Q: What does DFT (PBEsol) give for the (11-20) surface of Co2AuCu3Sn6 (P312) (3.5 Å film)?
A: The surface energy per unit area is 1.01 J/m^2.